According to DFT-r2SCAN, Sc4SnS2 (R-3m, rhombohedral) has a cell volume per atom of 21 A^3/atom.
At the r2SCAN+U level, RaV13O18 (P1, triclinic) shows a cell volume per atom of 11 A^3/atom.